r²SCAN+rVV10 predicts that polar orthorhombic Hf0.5Zr0.5O2 (space group 29) with cation-site Sr at 3.12% and compensating O vacancies on 1.56% of the O sublattice ((111) epitaxial film, -1% biaxial strain, alloy modeled by one Zr16Hf15SrO63 SQS) has an average bond distance of Sr to its bonded neighbors of 2.433 Å.